Simulation summary

Crystal & System & Method & Remark & Length of the new Si-O bond in the product [Å] \\
\hline
amorphous SiO2 with 4.1 OH/nm² & reaction O-H* + (O)2Si(OEt)2* → (O)3Si(OEt)* + EtOH (later ligand exchange; following O-H* + Si(OEt)4 → O-Si(OEt)3* + EtOH and then O-H* + O-Si(OEt)3* → (O)2Si(OEt)2* + EtOH; the grafted Si is bonded to two O of the surface), slab model with a 1.45 nm² lateral cell & r2SCAN+rVV10 & may be largely strain; one patch of a glass that a learned potential made & 1.64 \\